Relaxed structures from a DFT study of the reaction SiH3Cl* → SiH3* + Cl* on Si-terminated NbSi2(10-12) precovered with 3.9 N(CH3)2 per nm²

They can include metastable forms and reference structures, such as a clean host or a free molecule. Learned potentials proposed many of the starting structures, and made any amorphous part.

A slab (C12H36N6Nb27Si60), relaxed in rev-vdW-DF2 with the first 45 atoms held:
141
Lattice="14.3393 0 0 -4.658 10.7008 0 0 0 25" pbc="T T F"
Si 10.837 1.617 6
Si 6.56 2.243 6.037
Si -0.275 5.184 6
Si 9.787 5.81 6.037
Si 2.952 8.751 6
Si -1.325 9.377 6.037
Si 13.782 0.504 6.487
Si 2.67 4.071 6.487
Si 5.897 7.638 6.487
Nb 8.364 0.541 6.881
Si 4.105 1.081 6.863
Nb 11.592 4.108 6.881
Si 7.332 4.648 6.863
Nb 0.479 7.674 6.881
Si 10.559 8.215 6.863
Nb 0.284 2.986 7.313
Nb 3.511 6.553 7.313
Nb 6.738 10.12 7.313
Nb 1.702 0.082 7.744
Nb 4.929 3.648 7.744
Nb 8.156 7.215 7.744
Si 9.119 3.031 7.763
Si -1.993 6.598 7.763
Si 1.234 10.165 7.763
Si 12.238 1.901 8.138
Si 1.126 5.468 8.138
Si 4.353 9.035 8.138
Si 6.803 2.023 8.588
Si 2.526 2.649 8.626
Si 10.03 5.59 8.588
Si 5.753 6.216 8.626
Si -1.082 9.157 8.588
Si 8.981 9.783 8.626
Si 9.748 0.911 9.076
Si -1.364 4.478 9.076
Si 1.863 8.045 9.076
Nb 4.331 0.947 9.47
Si 0.071 1.487 9.451
Nb 7.558 4.514 9.47
Si 3.298 5.054 9.451
Nb 10.785 8.081 9.47
Si 6.525 8.621 9.451
Nb 10.589 3.393 9.901
Nb -0.523 6.96 9.901
Nb 2.704 10.526 9.901
Nb 12.003 0.502 10.301
Si 5.088 3.43 10.309
Nb 0.904 4.07 10.298
Si 8.311 7.015 10.312
Nb 4.123 7.641 10.296
Si -2.788 10.57 10.341
Si 8.225 2.26 10.735
Si 11.455 5.869 10.707
Si 0.331 9.449 10.713
Si 12.838 3.085 11.191
Si 1.726 6.637 11.162
Si 9.176 9.584 11.214
Si 4.95 10.21 11.202
Si 2.699 2.416 11.287
Si 5.93 6.024 11.274
Si 8.97 4.957 11.621
Si -2.15 8.486 11.719
Si 5.724 1.328 11.806
Nb 0.278 1.396 12.025
Nb 3.523 4.954 12.012
Nb 6.772 8.518 12.018
Si 2.624 8.948 12.148
Si 10.429 1.896 12.203
Si -0.695 5.47 12.188
Nb 6.596 3.796 12.347
Nb 9.791 7.376 12.406
Nb 3.393 0.198 12.464
Nb 11.2 4.434 12.821
Si 12.219 0.293 12.89
Si 1.097 3.936 12.895
Si 4.432 7.42 12.917
Nb 0.119 7.965 12.873
Nb 8.044 0.871 12.976
Si 4.196 2.746 13.184
Si 7.482 6.16 13.193
Si -3.773 9.809 13.177
Si -2.295 6.794 13.547
Si 1.18 10.236 13.54
Si 8.877 3.355 13.565
Si 12.902 2.606 13.805
Si 1.989 6.32 13.755
Si 5.212 9.824 13.87
N 3.561 1.613 14.514
H 1.456 1.986 14.516
N -1.182 7.452 14.844
N 8.616 2.324 15.038
H 7.595 8.636 15.016
H -1.926 9.435 15.015
H 5.558 1.257 15.177
C 2.281 1.826 15.216
H -0.475 5.484 15.224
H 13.771 0.182 15.274
H 10.617 1.661 15.318
H 6.663 3.106 15.288
H 3.579 4.406 15.287
N 13.134 2.186 15.501
N 2.438 6.163 15.453
N 5.707 9.444 15.518
C 4.548 1.381 15.587
C -1.624 8.599 15.658
H 2.057 0.925 15.812
H 4.518 5.831 15.779
C -0.801 6.372 15.778
C 6.854 8.607 15.827
C 9.806 2.135 15.881
H 2.335 2.693 15.902
C 7.516 2.779 15.899
C 3.534 5.322 15.892
H 1.594 8.058 15.852
H 6.562 7.546 15.977
C 13.486 0.896 16.061
H 12.357 4.031 16.127
H 3.344 7.949 16.112
H 4.285 0.472 16.152
C 2.395 7.398 16.22
H 4.557 2.237 16.289
H 10.154 3.114 16.257
H -2.476 8.318 16.307
H -0.785 8.928 16.294
H -1.667 6.111 16.414
H 0.019 6.702 16.428
H 3.978 10.224 16.438
C 12.89 3.167 16.543
H 7.841 3.639 16.518
H 12.629 0.471 16.62
H 7.198 1.964 16.572
H 9.554 1.514 16.75
C 4.922 9.725 16.704
H -0.007 0.984 16.77
H 7.344 8.957 16.754
H -0.504 3.521 17.003
H 3.41 5.046 16.957
H 12.269 2.733 17.349
H 2.235 7.192 17.296
H 4.684 8.796 17.254
H 5.485 10.369 17.408
